Simulation summary

Ge2SSe in P21/m, 2D form, 3-layer slab | DFT (PBE) (remark: doubtful) | CBM effective mass: 0.32 mₑ
W2Se3Te in Pmn21 | DFT (r2SCAN) (remark: doubtful) | CBM effective mass: 0.63 mₑ
ScCu3In2O6 in C2/m | r2SCAN+D3(BJ)-ATM | CBM effective mass: 0.62 mₑ
Al3Ga5Te2Se2S4 in P1 | DFT (PBE) | CBM effective mass: 0.61 mₑ
K8SeS3 in Pm-3m | DFT (PBE) | CBM effective mass: 0.35 mₑ
MgPbTi2O6 in I4mm | LDA+U (remark: doubtful: it relaxed to a cell whose proportions differ from the given one's by over 8%) | CBM effective mass: 0.83 mₑ
BiSbSTe2 in Cm | DFT (PBEsol) (remark: doubtful: the gap is so narrow that the bands may be inverted) | CBM effective mass: 0.21 mₑ
Bi2Te3 in R-3m | DFT-LDA (remark: doubtful: the gap is so narrow that the bands may be inverted) | CBM effective mass: 0.08 mₑ [experiment: electron mass = 0.58 m_e (tetradymite, density-of-states)]
Lu2VAsS8 in I-4m2 | DFT (PBEsol) | CBM effective mass: 0.64 mₑ
InAlS3 in R-3 | PBE+D3 | CBM effective mass: 0.12 mₑ
Sb2S2BrI in Pmn21 | PBEsol+D3 | CBM effective mass: 0.37 mₑ
CdMnSeTe in R3m | DFT (PBEsol) (remark: not the ground state; doubtful: the gap is so narrow that the bands may be inverted) | CBM effective mass: 0.77 mₑ
Na2Bi2S3Te in Cm | DFT (PBE) | CBM effective mass: 0.22 mₑ
beta-V2O5, 2D form, 1L nanosheet | PBE+D3(BJ) | CBM effective mass: 0.69 mₑ
Cs2Pd2PtSe4 in Fmmm | DFT-LDA | CBM effective mass: 1.05 mₑ
SnSSe in C2/m | PBEsol+D3(BJ) (remark: doubtful) | CBM effective mass: 0.29 mₑ
Cd4MgZn3Te8 in I-4m2 | RPBE | CBM effective mass: 0.08 mₑ
2H-CdI2 | PBE+D3(BJ) | CBM effective mass: 0.45 mₑ
Ga2SeS in P3m1, sheet, 2 layers | PBE+D3(BJ) | CBM effective mass: 0.18 mₑ
TiGeSi2O8 in C2 | DFT (r2SCAN) (remark: doubtful) | CBM effective mass: 5.91 mₑ
AlInGa2O6 in R3 | DFT (PBE) | CBM effective mass: 0.23 mₑ
InGaAl2O6 in Cm | DFT (PBE) | CBM effective mass: 0.29 mₑ
CsZnBAsPO8 in P1 | DFT (PBE) | CBM effective mass: 0.65 mₑ
TlInHfZrO6 in Cm | DFT (PBEsol) | CBM effective mass: 0.77 mₑ
TiSnSi8C10 in Pm | DFT (PBE) | CBM effective mass: 0.43 mₑ
Cs2AgSbCl6 double perovskite in Fm-3m | DFT (PBEsol) | CBM effective mass: 0.35 mₑ
NiO8ICl in R3, 2D form, 1L nanosheet | DFT (r2SCAN) | CBM effective mass: 0.67 mₑ
MoSeTe in P63mc | optB86b-vdW | CBM effective mass: 0.50 mₑ
K4AgAuAs2 in C2/m | mBJ | CBM effective mass: 0.45 mₑ
In3Ga3Se2Te4 in Cm | r2SCAN+D3(BJ) | CBM effective mass: 0.25 mₑ
Mg2PCl in P-6m2 | DFT (PBE) | CBM effective mass: 0.30 mₑ
CdZnSiO4 in Imma | PBE+D3(BJ) | CBM effective mass: 0.28 mₑ